Computed values

## gas-phase ligand-exchange reaction WH3Br2 + SiH4 → WH4Br + SiH3Br
transition-state theory with Eckart tunneling on PW6B95-D3(BJ)//ωB97X-D3(BJ) results
remark: not checked against measurements; strong spin-orbit coupling is left out
common logarithm of the high-pressure limiting rate coefficient in cm³ molecule⁻¹ s⁻¹ at 100 °C: -21.4
common logarithm of the high-pressure limiting rate coefficient in cm³ molecule⁻¹ s⁻¹ at 200 °C: -19.7
common logarithm of the high-pressure limiting rate coefficient in cm³ molecule⁻¹ s⁻¹ at 300 °C: -18.6
common logarithm of the high-pressure limiting rate coefficient in cm³ molecule⁻¹ s⁻¹ at 400 °C: -17.8

## 6-fold site of α-AlF3(01-12), ligand transfer F* + AlCl(CH3)2 → CH3* + AlFCl(CH3), which hands CH3 to a top Al atom (originally bonded to 6 F; already with 1 CH3 in place of as many F), 1.92 nm² cell
HSE06-D3(BJ)//r2SCAN+rVV10 results
remark: not checked against measurements; the product has a lower form
ΔEr from isolated reactants to desorbed products: 2.10 eV
energy change on desorption of the gaseous product: 2.54 eV

## the second transition state in the aqueous cleavage of the Si-O bond of Si(OH)2F-OSiH3 (a cluster model of SiO2) by F⁻, 1 further explicit water, etchant at 1 mol/L, associative path; at this point: Si-O breaks and H transfer
B3LYP-D4/C-PCM results
Si–O distance to the leaving group: 2.510 Å
imaginary frequency magnitude: 154 cm⁻¹

## 4H-carborundum, Pt interstitial (Pt_i), 4H polytype, neutral
GGA-PBEsol results
remark: from a small supercell, whose images affect the defect strongly
d(Pt–C) to the closest C atom: 1.98 Å
bond-stretching force constant k between Pt and its nearest C neighbor: 21.2 eV/Å²
interatomic distance r_Pt–C (2nd nearest C): 1.99 Å
k_stretch(Pt–C) for the 2nd closest C atom to Pt: 19.4 eV/Å²
d(Pt–Si) to the closest Si atom: 2.13 Å
bond-stretching force constant k between Pt and its nearest Si neighbor: 22.4 eV/Å²